DFT results

Q: What does r²SCAN give for monoclinic PdZr<sub>2</sub>N<sub>3</sub> (space group P2<sub>1</sub>/m)?
A: The theoretical density is 6.73 g cm⁻³, the cohesive energy (E<sub>coh</sub>) is 6.25 eV atom⁻¹ and the N(E<sub>F</sub>) is 0.12 per eV per atom.

Q: What does r²SCAN give for La2Ta2O7Br2 (space group C2/m)?
A: The formation energy per atom is -3.14 eV atom⁻¹.

Q: What does r²SCAN give for hexagonal AgTi<sub>12</sub>B<sub>6</sub>O<sub>6</sub>N<sub>6</sub> (space group P-62m)?
A: The formation energy per atom is -1.94 eV atom⁻¹.

Task: estimate the optB86b-vdW result for cubic Mo<sub>3</sub>SeF<sub>24</sub> (space group Fm-3m).
Answer: theoretical density 2.69 g cm⁻³ and energy relative to competing phases 30 meV/atom

Q: What does r²SCAN give for orthorhombic BaFeRh<sub>3</sub>As<sub>3</sub> (space group Cmme)?
A: The formation energy per atom is -0.65 eV atom⁻¹.

Task: estimate the r²SCAN result for Li2SrBr4 (space group Cmc21).
Answer: average volume per atom 25.7 Å³/atom

Task: estimate the r2SCAN+rVV10 result for cubic Ga<sub>17</sub>As<sub>15</sub> (2 1 1) (space group I-43m).
Answer: surface energy γ 0.98 J/m²

Task: estimate the r²SCAN result for Hf3Pb2C2 (space group C2/m).
Answer: net magnetic moment μ 0.00 Bohr magnetons per atom